orthorhombic Ti$_{6}$RhGa$_{5}$ [Immm] was studied in r2SCAN, where its avg. Bader vol. (Ti) equals 11.5 Å³, its avg. Bader vol. (Rh) equals 21.5 Å³ and its avg. Bader vol. (Ga) equals 18.8 Å³.

tetragonal InSnSe [I4/mmm] was studied in r²SCAN+rVV10, where its avg. Bader vol. (In) equals 21.4 Å³, its avg. Bader vol. (Sn) equals 26.8 Å³ and its avg. Bader vol. (Se) equals 29.5 Å³.

Within r²SCAN+rVV10, C14H14Br4O5 [P-1] is found to have an avg. Bader vol. (C) of 9.1 Å³, an avg. Bader vol. (H) of 4.5 Å³, an avg. Bader vol. (O) of 16.3 Å³ and an avg. Bader vol. (Br) of 35.3 Å³.

monoclinic Sr$_{3}$Os$_{2}$O$_{10}$ [C2/m] was studied in r2SCAN, where its avg. Bader vol. (Sr) equals 16.6 Å³, its avg. Bader vol. (Os) equals 9.3 Å³ and its avg. Bader vol. (O) equals 13.9 Å³.

Within r2SCAN, MnRhIrPt [Pmmm] is found to have an avg. Bader vol. (Mn) of 9.3 Å³, an avg. Bader vol. (Rh) of 14.2 Å³, an avg. Bader vol. (Ir) of 16.5 Å³ and an avg. Bader vol. (Pt) of 16.6 Å³.

Within r2SCAN, BaO2 [Cmce] is found to have an avg. Bader vol. (Ba) of 24.3 Å³ and an avg. Bader vol. (O) of 14.2 Å³.

tetragonal Hf$_{3}$Se$_{2}$ [I4/mmm] was studied in r²SCAN+rVV10, where its avg. Bader vol. (Hf) equals 17.9 Å³ and its avg. Bader vol. (Se) equals 25.9 Å³.

Within r²SCAN+rVV10, PbHS [P21/c] is found to have an avg. Bader vol. (Pb) of 28.7 Å³, an avg. Bader vol. (H) of 9.2 Å³ and an avg. Bader vol. (S) of 28.7 Å³.